Simulation summary

When HfLiN6NaZr3 (P3_112, No. 151) is calculated with PBEsol, the crystal density is 6.66 g cm⁻³ and the E_hull (compound itself excluded from the hull) is 53 meV per atom.